Simulation summary

According to transition-state theory on ωB97M-V//r²SCAN+rVV10, the reaction O-H* + Hf(NEtMe)4 → O-Hf(NEtMe)3* + HNEtMe (with further changes of bonds; Hf(NEtMe)4 = tetrakis(ethylmethylamido)hafnium) on amorphous SiO2 surface bearing 4.1 OH groups per nm² (1.45 nm² periodic slab, gas held at 10 Pa) (remark: not checked against measurements; an upper limit; one patch of a glass that a learned potential made; other bonds change too; the slab has a lower form) has an Arrhenius activation energy for desorption of the gaseous product at 250 °C of 1.34 eV and a lg(k_des/s⁻¹) for gaseous product desorption, T = 250 °C of 5.1.
According to ωB97M(2)//PBE0-D3(BJ), the gas-phase reaction CrO2(OiPr)2 → CrO2H(OiPr) + Me2CO (remark: not checked against measurements) has a one-step enthalpy of the transition state relative to the reactants at 298 K of 181.4 kJ/mol.
According to optB88-vdW//rev-vdW-DF2, CH3NHCCH2 adsorbed on the Ni(111) surface (remark: the same calculation in rev-vdW-DF2 missed its lab check) has a formation energy E_f with respect to gaseous CH4, NH3 and H2 of 2.61 eV.
At the rev-vdW-DF2 level, the reaction Ir(EtCp)(cod)* → Ir(cyclo[CCH2CH2CHCHCH2CH2CH])(EtCp)* + H* on Ir(111) precovered with 0.6 (EtCp) per nm² (1.61 nm² cell, cod: 1,5-cyclooctadiene) (remark: this method missed its lab check on clean surfaces' barriers; it binds differently on the clean surface) shows a ΔΔE_TS (covered − clean, each vs. gas phase) of 0.13 eV.
According to rev-vdW-DF2, *BHF2 → *BHF + *F over Mo(111) (remark: this method missed its lab check) has an energy barrier for the surface reaction from the adsorbed initial state of 0.27 eV and a transition-state energy referenced to the vapour-phase reactant of -0.91 eV.
At the r²SCAN level, the zinc oxide ZnO (P63mc) (hexagonal wurtzite, shear plane (0001), shear direction [2-1-10], cell otherwise free to deform) shows a lowest phonon frequency on a small supercell's q-grid at shear strain γ = 24.5% (zone-center acoustic modes omitted, negative for an unstable mode) of 1.55 THz.
At the GGA-PBEsol level, polar orthorhombic (Pca21) HfO2 with Al on 6.25% of the cation sites and Ta on 6.25% of the cation sites (stress-free, one quasi-random Hf28Al2Ta2O64 cell, uniform polarization reversal through the tetragonal structure) (remark: the same calculation in r2SCAN+rVV10 missed its lab check; the tetragonal structure is distorted; real films switch at far lower fields) shows an intrinsic coercive field for forward switching, from the steepest slope of the energy path of 11.9 MV/cm and an intrinsic coercive field for backward switching, from the steepest slope of the energy path of 14.4 MV/cm.
According to optB86b-vdW on r²SCAN geometries, solute Na atoms in nickel silicide NiSi (Pnma) (chemical potentials bounded by the elemental phases or spontaneous vacancy formation, competing compounds not considered) (remark: not checked against measurements) has an activation energy for interstitial diffusion at equilibrium under Ni-rich conditions, referenced to the most stable site of 4.83 eV and an activation energy for interstitial diffusion at equilibrium under Si-rich conditions, referenced to the most stable site of 3.85 eV.
At the HSE level, A7 P (R-3m) (r2SCAN structure) (remark: without dispersion, so weakly bound layers or chains may lie too far apart) shows a product of bulk resistivity and electron mean free path for current along a, with constant mean free path of 46.2 ×10⁻¹⁶ Ω m², a (ρ₀λ)_c, constant mean free path of 61.8 ×10⁻¹⁶ Ω m² and a resistivity-mean free path product ρλ in the constant-λ approximation (from the orientationally averaged conductivity) of 50.4 ×10⁻¹⁶ Ω m².
At the HSE level, N on O's site next to a vacancy of O in alpha-Al2O3 (R-3c) (charge +2, spin 1/2, about C1 symmetry, nucleus: Al with 5 O at 1.86 to 1.97 Å and 1 N at 2.00 Å, 2.0 Å from the atom with the most spin) (remark: the isotropic part lacks core polarization) shows a ²⁷Al isotropic hyperfine coupling constant of -9.91 MHz and a ²⁷Al anisotropic hyperfine constant b (A∥ = a + 2b) of 2.34 MHz.
According to optB88-vdW//rev-vdW-DF2, W((CH3)3CN)2 adsorbed on Si-terminated tetragonal WSi2(112) (remark: the same calculation in rev-vdW-DF2 missed its lab check) has a formation energy relative to W(s), CH4(g), NH3(g) and H2(g) of 3.74 eV.
At the r²SCAN level, an O vacancy near the interface of orthorhombic Hf0.5Zr0.5O2(100) on amorphous SiO2 (interface 2, 1.8 Å deep in orthorhombic Hf0.5Zr0.5O2, 1 bonds to Hf and 2 to Zr) (remark: one site in one model; not converged with the cell's size; the same calculation in HSE06 missed its lab check) shows a spacing of the (q/q−1) and (q+1/q) charge transition levels, U_eff = ε(q/q−1) − ε(q+1/q), at q = +1 of 0.24 eV.
According to DD-RSH-CAM, Li in an interstitial position (Li_i) in bixbyite In2O3 has a shortest Li–O bond length, q = +1 of 1.82 Å.
At the r²SCAN + Boltzmann transport level, fcc Cu(110) under a thin melt-quenched Al2O3 layer (layer of 51 atoms per nm², mean of 2 samples, 108 Å² surface cell) (remark: this method missed its lab check; a learned potential made the layer) shows a diffuse scattering fraction 1 - p (0 for specular scattering) of 0.447, an excess resistivity × film thickness per surface, thick-film limit, mean over current directions of 5.88 μΩ cm nm, a (ρ − ρ_bulk)·d per surface of a thick film, current parallel to [1-10] of 6.05 μΩ cm nm and a (ρ − ρ_bulk)·d per surface of a thick film, current parallel to [001] of 5.72 μΩ cm nm.
At the LAK on r²SCAN geometries level, an O atom (bonded to 2 In and 1 Ga; 3.71 Å from the defect) at an O vacancy holding one H (charge +1; as H on metal; the missing O was bonded to 2 In and 2 Zn; nearest metals In at 2.2 Å, Zn at 2.3 Å, Zn at 3.2 Å, In at 3.3 Å and Ga at 3.5 Å) in a-InGaZnO4 at a low density of 5.24 g/cm³ (remark: such values missed their lab check; a learned potential made the glass; includes a lasting rearrangement of the glass) shows a ¹⁷O quadrupolar coupling constant C_Q of 4.68 MHz.
At the LAK on r²SCAN geometries level, a Zn atom (bonded to 5 O at 1.96 to 2.46 Å) in amorphous mixed oxide of indium, gallium and zinc in the atomic proportions 2:1:2 (no defects, quench #3) (remark: such values missed their lab check; a learned potential made the glass) shows a ⁶⁷Zn quadrupolar coupling constant C_Q of 18.0 MHz.